First-principles data

Mn2AlB4 [Immm]
functional: r2SCAN
D_calc: 5.09 g/cm^3
cohesive energy E_c: 5.23 eV atom⁻¹
Fermi-level density of states: 0.212 per eV per atom

YAc3Sb2 [P-4m2]
functional: PBEsol
D_calc: 8.17 g/cm^3
Fermi-level density of states: 0.95 per eV per atom

TiCoP [Pnma]
functional: r2SCAN
D_calc: 6.36 g/cm^3
energy relative to competing phases: -153 meV atom⁻¹
cohesive energy E_c: 5.40 eV atom⁻¹
Fermi-level density of states: 0.17 per eV per atom

TiMo5P2 [I222]
functional: r2SCAN
D_calc: 8.41 g/cm^3
energy relative to competing phases: 56 meV atom⁻¹
cohesive energy E_c: 5.45 eV atom⁻¹
Fermi-level density of states: 0.60 per eV per atom

SrIn6 [R-3m]
functional: r2SCAN
D_calc: 6.44 g/cm^3
cohesive energy E_c: 2.60 eV atom⁻¹
Fermi-level density of states: 0.423 per eV per atom

LaBi2O4Cl [P4/mmm]
functional: r2SCAN
D_calc: 7.62 g/cm^3
cohesive energy E_c: 4.82 eV atom⁻¹

KSbTe2 [R-3m]
functional: r2SCAN+rVV10
D_calc: 4.93 g/cm^3
energy relative to competing phases: -12 meV atom⁻¹
cohesive energy E_c: 2.79 eV atom⁻¹

NaPt2In [I4/mmm]
functional: r2SCAN
D_calc: 13.01 g/cm^3
energy relative to competing phases: 103 meV atom⁻¹
cohesive energy E_c: 4.13 eV atom⁻¹
Fermi-level density of states: 0.27 per eV per atom

elpasolite Cs2NaLaCl6 [Fm-3m]
functional: r2SCAN+rVV10
D_calc: 3.29 g/cm^3
energy relative to competing phases: 17 meV atom⁻¹
cohesive energy E_c: 4.01 eV atom⁻¹
measured: Cs2NaLaCl6 (elpasolite, Fm-3m): density 3.26 g/cm³ (single crystal, Ce-doped)

NbOBr2F [Imm2]
functional: rev-vdW-DF2
D_calc: 3.91 g/cm^3

Th2SnC6 [P-3m1]
functional: r2SCAN
D_calc: 7.76 g/cm^3
energy relative to competing phases: 162 meV atom⁻¹
cohesive energy E_c: 6.89 eV atom⁻¹
Fermi-level density of states: 0.31 per eV per atom

ordered K0.5Na0.5TaO3 [R3]
functional: r2SCAN
D_calc: 6.91 g/cm^3
energy relative to competing phases: 14 meV atom⁻¹
cohesive energy E_c: 6.39 eV atom⁻¹

BaSrYSbO6 [F-43m]
functional: r2SCAN+rVV10
D_calc: 6.07 g/cm^3
energy relative to competing phases: 28 meV atom⁻¹
cohesive energy E_c: 5.84 eV atom⁻¹

TaWTe [P4/nmm]
functional: optB86b-vdW
D_calc: 13.22 g/cm^3
energy relative to competing phases: 196 meV atom⁻¹
Fermi-level density of states: 0.49 per eV per atom

PtCdGe [F-43m]
functional: r2SCAN
D_calc: 10.63 g/cm^3
energy relative to competing phases: 117 meV atom⁻¹
cohesive energy E_c: 3.79 eV atom⁻¹
Fermi-level density of states: 0.52 per eV per atom

RuCd2H6 [R-3]
functional: r2SCAN+rVV10
D_calc: 6.76 g/cm^3
energy relative to competing phases: -21 meV atom⁻¹
cohesive energy E_c: 2.62 eV atom⁻¹

BaPd3Zn2 [P6/mmm]
functional: r2SCAN
D_calc: 8.47 g/cm^3
energy relative to competing phases: 144 meV atom⁻¹
cohesive energy E_c: 3.39 eV atom⁻¹
Fermi-level density of states: 0.43 per eV per atom

RbPbIBr2 [P4/mbm]
functional: r2SCAN+rVV10
D_calc: 4.78 g/cm^3
energy relative to competing phases: 41 meV atom⁻¹
cohesive energy E_c: 2.98 eV atom⁻¹

CaThF6 [I213]
functional: r2SCAN
D_calc: 5.58 g/cm^3
energy relative to competing phases: 63 meV atom⁻¹
cohesive energy E_c: 5.96 eV atom⁻¹

LaSbTe [Pnma]
functional: r2SCAN+D4
D_calc: 6.84 g/cm^3
energy relative to competing phases: -95 meV atom⁻¹
Fermi-level density of states: 0.05 per eV per atom

PtAlP [F-43m]
functional: r2SCAN
D_calc: 8.55 g/cm^3
energy relative to competing phases: 297 meV atom⁻¹
cohesive energy E_c: 4.85 eV atom⁻¹
Fermi-level density of states: 0.22 per eV per atom

LiMoO3 [Pnma]
functional: PBEsol
D_calc: 4.91 g/cm^3
Fermi-level density of states: 0.29 per eV per atom

BaCaCdSb2 [Cmc21]
functional: r2SCAN+rVV10
D_calc: 5.40 g/cm^3
energy relative to competing phases: -50 meV atom⁻¹
cohesive energy E_c: 3.34 eV atom⁻¹

LaBrCl [I4mm]
functional: r2SCAN+rVV10
D_calc: 5.22 g/cm^3
energy relative to competing phases: 41 meV atom⁻¹
cohesive energy E_c: 4.62 eV atom⁻¹
Fermi-level density of states: 0.31 per eV per atom